Compound & Space group & Functional & Result \\
\hline
C₁₄H₁₂O₈Zn₂ & I4₁/a & r²SCAN+rVV10 & average QTAIM charge of Zn 1.43 e; average QTAIM charge of H 0.03 e; average QTAIM charge of C 0.50 e; average QTAIM charge of O -1.27 e \\
YIr₂Ga₂ & I4/mmm & DFT (r2SCAN) & average QTAIM charge of Y 1.86 e; average QTAIM charge of Ir -1.46 e; average QTAIM charge of Ga 0.52 e \\
LaAg4ZnAl2 & R-3m & DFT (r2SCAN) & average QTAIM charge of La 1.54 e; average QTAIM charge of Ag -0.93 e; average QTAIM charge of Zn 0.31 e; average QTAIM charge of Al 0.94 e \\
Tl3Mn2Br8 & C2/m & r²SCAN+U+rVV10 & average QTAIM charge of Tl 0.76 e; average QTAIM charge of Mn 1.32 e; average QTAIM charge of Br -0.61 e \\
BaCa₂YAu₄ & R3̄m & DFT (r2SCAN) & average QTAIM charge of Ba 1.22 e; average QTAIM charge of Ca 1.37 e; average QTAIM charge of Y 1.73 e; average QTAIM charge of Au -1.42 e \\
Y2NiCu2 & C2/m & DFT (r2SCAN) & average QTAIM charge of Y 1.58 e; average QTAIM charge of Ni -1.04 e; average QTAIM charge of Cu -1.06 e \\
Ta3Mo2Cr & Cmmm & DFT (r2SCAN) & average QTAIM charge of Ta 0.49 e; average QTAIM charge of Mo -0.65 e; average QTAIM charge of Cr -0.16 e \\
strontium monocarbide & C2/m & r²SCAN+rVV10 & average QTAIM charge of Sr 1.00 e; average QTAIM charge of C -0.98 e \\
ordered Ta₀.₅Nb₀.₅Pd & Pmmm & DFT (r2SCAN) & average QTAIM charge of Ta 0.93 e; average QTAIM charge of Nb 0.90 e; average QTAIM charge of Pd -0.91 e \\
C₁₇H₁₃NO₄Ti & P2₁ & r²SCAN+rVV10 & average QTAIM charge of N -1.38 e; average QTAIM charge of H 0.11 e; average QTAIM charge of Ti 1.95 e; average QTAIM charge of C 0.18 e; average QTAIM charge of O -1.24 e \\
LaMnB4 & Pbam & DFT (r2SCAN) & average QTAIM charge of La 1.56 e; average QTAIM charge of Mn 0.75 e; average QTAIM charge of B -0.58 e \\
Y2Pd2Ga & Immm & DFT (r2SCAN) & average QTAIM charge of Y 1.65 e; average QTAIM charge of Pd -1.36 e; average QTAIM charge of Ga -0.56 e \\
Bi₄V₂O₁₁ & P1 & DFT (r2SCAN) & average QTAIM charge of Bi 1.99 e; average QTAIM charge of V 2.22 e; average QTAIM charge of O -1.13 e \\
Ba₅Co₅O₁₃F & Cc & r²SCAN+U & average QTAIM charge of Ba 1.62 e; average QTAIM charge of Co 1.65 e; average QTAIM charge of O -1.19 e; average QTAIM charge of F -0.87 e \\
Ag₃InCl₈ & C2/m & r²SCAN+rVV10 & average QTAIM charge of Ag 0.78 e; average QTAIM charge of In 1.73 e; average QTAIM charge of Cl -0.51 e \\
A15 Mo₃Sn & - & DFT (r2SCAN) & average QTAIM charge of Mo 0.10 e; average QTAIM charge of Sn -0.29 e \\
Sc₂ZrRh₃ & P4/mmm & DFT (r2SCAN) & average QTAIM charge of Sc 1.58 e; average QTAIM charge of Zr 1.62 e; average QTAIM charge of Rh -1.59 e \\
Ti₂GaC & R3m & DFT (r2SCAN) & average QTAIM charge of Ti 1.48 e; average QTAIM charge of Ga -0.89 e; average QTAIM charge of C -2.07 e \\
Ca₂Zn₆Sn₃ & P6̄2m & DFT (r2SCAN) & average QTAIM charge of Ca 1.40 e; average QTAIM charge of Zn -0.05 e; average QTAIM charge of Sn -0.83 e \\
Pt₅Ag₂ZnB₂ & P4/mbm & DFT (r2SCAN) & average QTAIM charge of Pt -0.40 e; average QTAIM charge of Ag 0.33 e; average QTAIM charge of Zn 0.54 e; average QTAIM charge of B 0.39 e \\
HgSnI₂ & R3m & r²SCAN+rVV10 & average QTAIM charge of Hg -0.01 e; average QTAIM charge of Sn 0.94 e; average QTAIM charge of I -0.47 e \\
La4SiAsSe2 & P2/m & r²SCAN+rVV10 & average QTAIM charge of La 1.61 e; average QTAIM charge of Si -1.88 e; average QTAIM charge of As -1.75 e; average QTAIM charge of Se -1.40 e \\
K₂BeO₂ & P2₁/c & DFT (r2SCAN) & average QTAIM charge of K 0.82 e; average QTAIM charge of Be 1.72 e; average QTAIM charge of O -1.68 e \\
Pt3TeO8 & P63mc & DFT (r2SCAN) & average QTAIM charge of Pt 1.59 e; average QTAIM charge of Te 2.38 e; average QTAIM charge of O -0.89 e \\
CaGaAs & Cmcm & DFT (r2SCAN) & average QTAIM charge of Ca 1.41 e; average QTAIM charge of Ga 0.11 e; average QTAIM charge of As -1.53 e \\
Ag3TaF8 & C222 & r²SCAN+rVV10 & average QTAIM charge of Ag 0.75 e; average QTAIM charge of Ta 3.28 e; average QTAIM charge of F -0.69 e \\
Mo₂Ga₂C & P6₃/mmc & DFT (r2SCAN) & average QTAIM charge of Mo 0.79 e; average QTAIM charge of Ga -0.06 e; average QTAIM charge of C -1.47 e \\
AgCu₇F₁₂ & R3̄ & r²SCAN+U & average QTAIM charge of Ag 0.80 e; average QTAIM charge of Cu 1.17 e; average QTAIM charge of F -0.75 e \\
LaNiRhGaSb & P4/nmm & DFT (r2SCAN) & average QTAIM charge of La 1.53 e; average QTAIM charge of Ni -0.68 e; average QTAIM charge of Rh -0.60 e; average QTAIM charge of Ga -0.13 e; average QTAIM charge of Sb -0.12 e \\
HfZr₅Pd₆ & C2/m & DFT (r2SCAN) & average QTAIM charge of Hf 1.70 e; average QTAIM charge of Zr 1.40 e; average QTAIM charge of Pd -1.45 e \\
Pt9Cu3B5 & P-62m & DFT (r2SCAN) & average QTAIM charge of Pt -0.35 e; average QTAIM charge of Cu 0.43 e; average QTAIM charge of B 0.37 e \\
C₁₂H₈N₂O₄Zn & Fdd2 & r²SCAN+rVV10 & average QTAIM charge of N -1.35 e; average QTAIM charge of H 0.12 e; average QTAIM charge of Zn 1.33 e; average QTAIM charge of C 0.45 e; average QTAIM charge of O -1.25 e \\